Task: estimate the r2SCAN result for tetragonal Rh2 Ta1 V5 (space group P-4m2) ((001) biaxial strain, ε = -2%).
Answer: ΔE vs. the undeformed cell 18.62 meV per atom and average in-plane stress (tensile positive) -10.66 GPa

Q: What does PBEsol give for monoclinic Ag1 Cu2 O10 S2 (space group C2/m) (-3% axial strain in the [010] direction)?
A: The ΔE vs. the undeformed cell is 2.529 meV per atom and the longitudinal stress in uniaxial tension (+) or compression (−) is -1.799 GPa.

Task: estimate the r²SCAN+rVV10 result for TiMoSe2Te2 (space group P3m1) (+0.8% biaxial strain in the (0001) plane).
Answer: ΔE vs. the undeformed cell 1.353 meV per atom and average in-plane stress (tensile positive) 1.255 GPa

Q: What does MACE-MPA-0 (machine-learned potential) give for tetragonal Au5 Co1 (space group P4/mmm) ((001) biaxial strain, ε = +1.5%)?
A: The ΔE vs. the undeformed cell is 1.416 meV per atom and the average in-plane stress (tensile positive) is 0.819 GPa.

Task: estimate the PET-OMAD-S (machine-learned potential) result for tetragonal ordered Hf0.75Zr0.25O2 (space group I-42m) ((001) biaxial strain, ε_∥ = +2%, ε_⊥ = 0).
Answer: ΔE vs. the undeformed cell 15.49 meV per atom and average in-plane stress (tensile positive) 11.02 GPa

Task: estimate the PET-OMat-S (machine-learned potential) result for tetragonal Al1 La1 O1 (space group P4/nmm) ((001) biaxial strain, ε = -1%).
Answer: ΔE vs. the undeformed cell 1.525 meV per atom and average in-plane stress (tensile positive) -1.098 GPa

Q: What does optB88-vdW give for hexagonal Li3Sb (space group P63/mmc) (+2.4% biaxial strain in the (0001) plane)?
A: The ΔE vs. the undeformed cell is 5.785 meV per atom and the average in-plane stress (tensile positive) is 1.783 GPa.

Q: What does r2SCAN give for tetragonal ordered In0.5Ga0.5Bi (space group I-42d) ((001) biaxial strain, ε_∥ = +3.6%, ε_⊥ = 0) (remark: doubtful)?
A: The ΔE vs. the undeformed cell is 22.28 meV per atom.

Q: What does PET-OMat-S (machine-learned potential) give for tetragonal Al2 La4 O1 (space group I4/mmm) ([110]–[001] shear strain: +2.4%)?
A: The ΔE vs. the undeformed cell is 0.595 meV per atom and the shear stress τ is 0.236 GPa.

Q: What does PET-OMAD-S (machine-learned potential) give for orthorhombic ordered PbS0.25Se0.5Te0.25 (space group F222) ((110) biaxial strain, ε = -1.5%)?
A: The ΔE vs. the undeformed cell is 3.577 meV per atom and the average in-plane stress (tensile positive) is -1.338 GPa.

Task: estimate the r²SCAN+D4 result for CdHg2S2Se (space group R3m) (-2.25% biaxial strain in the (0001) plane).
Answer: ΔE vs. the undeformed cell 7.873 meV per atom and average in-plane stress (tensile positive) -2.019 GPa

Q: What does r2SCAN give for orthorhombic Mo2 Ta3 W3 (space group Immm) (+2.4% [001] uniaxial strain, lateral dimensions fixed) (remark: doubtful)?
A: The ΔE vs. the undeformed cell is 11.90 meV per atom.

Task: estimate the PET-MAD-S 1.6 (machine-learned potential) result for alpha-quartz GeO2 (space group P3121) (+1.5% uniaxial strain along [1-100]).
Answer: ΔE vs. the undeformed cell 0.460 meV per atom and longitudinal stress in uniaxial tension (+) or compression (−) 0.698 GPa

Q: What does PBEsol give for CrCoPt6 (space group P4mm) (-2% biaxial strain in the (001) plane) (remark: doubtful)?
A: The ΔE vs. the undeformed cell is 14.23 meV per atom.

Task: estimate the SevenNet-0 (machine-learned potential) result for SrAg2S2 (space group I41/amd) (+0.75% uniaxial strain along [100]).
Answer: ΔE vs. the undeformed cell 0.164 meV per atom and longitudinal stress in uniaxial tension (+) or compression (−) 0.284 GPa

Q: What does SevenNet-l3i5+D3(BJ) (machine-learned potential) give for rhombohedral Ge2 H2 S3 (space group R-3) ((0001) biaxial strain, ε = -1.5%) (remark: doubtful: it relaxed to a cell whose proportions differ from the given one's by over 8%)?
A: The ΔE vs. the undeformed cell is 0.661 meV per atom and the average in-plane stress (tensile positive) is -0.377 GPa.